DFT results

HSE06 gives Zn substituting for Si in Ca4Al3Si [Pmm2] (1 in 4) a density of states within about 0.4 eV of the Fermi energy of 0.424 states/eV per atom.

PBEsol gives Mg₃S₅SeZn₃ [No. 1] a harmonic mean of the directional hole effective masses of 0.511 m0 and an energy of mixing ΔE_mix (reference states: Zn₆S₅Se and Mg₆S₅Se, both in space group R3) of 9.232 meV atom⁻¹.

DD-r2SCANH gives neutral V(S) (site 2 of 2) in S₃TeZn₄ [No. 115] (32-site supercell) a calculated largest gap near EF of 2.655 eV and a calculated HOMO-LUMO gap of 2.655 eV.

PBEsol predicts that Ga₄GeSr₂Zn₃ [No. 115] has a density of states within about 0.4 eV of the Fermi energy of 0.321 states/eV per atom.